First-principles data

PET-MAD-S 1.6 (machine-learned potential) run on Nb₄AsP₃ [Cm], -0.8% isotropic strain within the (100) plane finished: volume = 16.2 Å3/atom
PET-OMat-S (machine-learned potential) run on InGa4As5 [R3m], at 4 GPa finished: volume = 23.5 Å3/atom